First-principles data

Formula; Symmetry; Case; Theory; Remark; Electron work function [eV]
(001) Ir2Rh surface; I41/amd; film 11.4 angstroms in thickness; PBEsol; -; 5.4
(010) SrLaIr2Ge4 surface; Amm2; film 11.0 angstroms in thickness; v2-sregTM; -; 3.8
Ti3TaIn2C2; P3m1; (11-20) surface, 4.7 Å film; r2SCAN+SOC; -; 3.9
(010) LiAg3Ru2O6 surface; C2/m; film 13.3 angstroms in thickness; PBEsol; doubtful: the cell isn't fully relaxed; 5.0
ordered In0.25Ga0.75; -; thin (100)-oriented layer, approximately 8 Å in thickness, {110}-oriented in the parent tetragonal frame, palladium in place of the outermost gallium; AM05; -; 3.7
(110) Zr3AlN surface; Cmcm; film 6.4 angstroms in thickness; PBEsol; -; 3.4
(100) V5Mo7 surface; C2/m; film 12.9 angstroms in thickness; r2SCAN+SOC; -; 4.6
(10-11) TaZn3 surface; P63/mmc; film 9.4 angstroms in thickness; HSE06; -; 4.4